Calculated properties

r²SCAN predicts that orthorhombic ZrTaB3 [No. 63] has a reflectance (450 nm) of 49 %, a reflectance (550 nm) of 51 %, a reflectance (633 nm) of 53 % and a reflectance (650 nm) of 53 %.
r²SCAN predicts that half-Heusler MgPdSb [F-43m] has a wavelength (dip in reflectance) of 560 nm and a reflectance (dip in reflectance) of 4 %.
r²SCAN gives ScTiNi [Pnma] an energy of formation of -0.35 eV/atom.
r²SCAN gives orthorhombic Ca2C3 [No. 43] (remark: elastically unstable) an elastic constant (C11) of 210 GPa, an elastic constant (C12) of 35.2 GPa, an elastic constant (C13) of 38.3 GPa, an elastic constant (C22) of 133 GPa, an elastic constant (C23) of 15.3 GPa and an elastic constant (C33) of 76.5 GPa.
r²SCAN predicts that tetragonal Au3Zn4Ga [No. 123] has an electrons per atom (filled shells, Ga 4p) of 2.8 and a band centre from the Fermi level (filled shells, Ga 4p) of -4.47 eV.
r²SCAN+rVV10 predicts that rhombohedral TiTe2 [No. 166] has a permittivity at 633 nm (ε1) of 4.8 and a permittivity at 633 nm (ε2) of 4.9.
r²SCAN+U gives rhombohedral KLi2CeCl6 [No. 146] a nearest neighbours (Li–Cl) of 2.49 Å, a nearest neighbours (Ce–Cl) of 2.78 Å and a nearest neighbours (K–Cl) of 3.03 Å.
r²SCAN gives tetragonal Y5IrZn4 [No. 123] a states at Fermi level with spin-orbit coupling of 0.74 per eV per atom and a cohesive energy with spin-orbit coupling of 3.76 eV/atom.
r²SCAN+rVV10 predicts that hexagonal WSe2 [No. 187] has a mean electron mass of 0.58 m_e.
r²SCAN+rVV10 predicts that LaAs [Pm-3m] has a states at the Fermi level of 0.26 per eV per atom.
r²SCAN+U+rVV10 predicts that trigonal TlNiSbCl6 [No. 149] has an energy above hull of 65 meV/atom, a density of 3.84 g/cm³ and a formation energy with spin-orbit coupling of -0.975 eV/atom.
HSE predicts that bonaccordite (Ni2FeO2(BO3)) has a computed least direct gap of 2.83 eV.